2H-phase MoS2 (P63/mmc) with 3.12% Nb-for-Mo substitution (dopant concentration 5.8×10²⁰ cm⁻³), bulk layered material, ordered neutral dopants, lattice constants fixed at pristine r2SCAN+rVV10 values, SOC neglected by TASK on r²SCAN+rVV10 geometries (remark: not checked against measurements) => dopant scattering potential for holes (rms matrix element times cell volume, between states 0.57 Å⁻¹ apart and 0.48 eV from the band edge) 92 eV Å³